{"compound": "S5Se3Ta2W2", "space_group": "P3m1", "method": "PBE+D3(BJ)", "energy of formation [eV per atom]": -0.9}
{"compound": "BiCaFS2", "space_group": "P4/nmm", "method": "LDA", "remark": "doubtful: it includes the strain energy of another functional's geometry", "energy of formation [eV per atom]": -1.9}
{"compound": "AgCl6CsKSb", "space_group": "P42/mmc", "method": "GGA-PBE", "remark": "doubtful: it includes the strain energy of another functional's geometry", "energy of formation [eV per atom]": -1.4}
{"compound": "InO6Sc3", "space_group": "Cm", "method": "GGA-PBE", "remark": "doubtful: it includes the strain energy of another functional's geometry", "energy of formation [eV per atom]": -3.0}
{"compound": "Bi2Pd", "space_group": "I4/mmm", "method": "GGA-PBE", "remark": "doubtful: it includes the strain energy of another functional's geometry", "energy of formation [eV per atom]": -0.2}
{"compound": "C2Cd3Se2Zn3", "space_group": "Cmm2", "method": "LDA", "remark": "doubtful: it includes the strain energy of another functional's geometry", "energy of formation [eV per atom]": 0.5}
{"compound": "Hf3N4Ru", "space_group": "R-3m", "method": "revTPSS", "remark": "doubtful: it includes the strain energy of another functional's geometry", "energy of formation [eV per atom]": -1.3}
{"compound": "N5Sc4Y", "space_group": "R-3m", "method": "GGA-PBE", "energy of formation [eV per atom]": -1.8}